{"formula": "tetragonal Cu4GeO4", "sg": "P42/nmc, #137", "xc": "r2SCAN+U", "modulus of elasticity in shear [GPa]": 17, "Young's modulus (Y) [GPa]": 45}
{"formula": "monoclinic Tl2GeS4", "sg": "P21/c, #14", "xc": "r2SCAN+rVV10", "modulus of elasticity in shear [GPa]": 7, "Young's modulus (Y) [GPa]": 18}
{"formula": "orthorhombic scandium tantalum boride (Sc5Ta2B13)", "sg": "Cmcm, #63", "xc": "r²SCAN", "modulus of elasticity in shear [GPa]": 218, "Young's modulus (Y) [GPa]": 494}
{"formula": "Sc5ZrN6", "sg": "C2/m", "xc": "r²SCAN", "modulus of elasticity in shear [GPa]": 173, "Young's modulus (Y) [GPa]": 412}
{"formula": "tetragonal intermetallic CoGa3", "sg": "P42/mnm, #136", "xc": "r²SCAN", "modulus of elasticity in shear [GPa]": 71, "Young's modulus (Y) [GPa]": 176}
{"formula": "orthorhombic tungsten molybdenum boride (W2MoB3)", "sg": "Cmcm, #63", "xc": "r2SCAN+D4", "modulus of elasticity in shear [GPa]": 214, "Young's modulus (Y) [GPa]": 536}
{"formula": "cubic intermetallic Sc4Rh3Ir", "sg": "Im-3m, #229", "xc": "r²SCAN", "modulus of elasticity in shear [GPa]": 65, "Young's modulus (Y) [GPa]": 172}
{"formula": "Ru3Ir", "sg": "P63/mmc", "xc": "r²SCAN", "modulus of elasticity in shear [GPa]": 199, "Young's modulus (Y) [GPa]": 503}
{"formula": "tetragonal calcium tantalum oxide (Ca3Ta2O8)", "sg": "I41/a, #88", "xc": "r²SCAN", "modulus of elasticity in shear [GPa]": 62, "Young's modulus (Y) [GPa]": 161}
{"formula": "Pb2TeS", "sg": "Pmn21", "xc": "r²SCAN", "modulus of elasticity in shear [GPa]": 19, "Young's modulus (Y) [GPa]": 49}
{"formula": "YbB", "sg": "Cmcm", "xc": "r2SCAN+D4", "modulus of elasticity in shear [GPa]": 44, "Young's modulus (Y) [GPa]": 105}
{"formula": "orthorhombic beryllium titanium oxide (Be2TiO4)", "sg": "Cmmm, #65", "xc": "r²SCAN", "modulus of elasticity in shear [GPa]": 140, "Young's modulus (Y) [GPa]": 349}
{"formula": "Cs2Tl2NiSn2Te9", "sg": "Fmmm", "xc": "r2SCAN+rVV10", "modulus of elasticity in shear [GPa]": 12, "Young's modulus (Y) [GPa]": 31}
{"formula": "rhombohedral SnAlGaNaAs3", "sg": "R3m, #160", "xc": "r²SCAN", "modulus of elasticity in shear [GPa]": 24, "Young's modulus (Y) [GPa]": 60}
{"formula": "tetragonal scandium hafnium nitride (Sc3HfN4)", "sg": "I4/mmm, #139", "xc": "r²SCAN", "modulus of elasticity in shear [GPa]": 183, "Young's modulus (Y) [GPa]": 434}
{"formula": "triclinic vanadium molybdenum oxide (V2Mo2O11)", "sg": "P-1, #2", "xc": "r2SCAN+U", "modulus of elasticity in shear [GPa]": 43, "Young's modulus (Y) [GPa]": 110}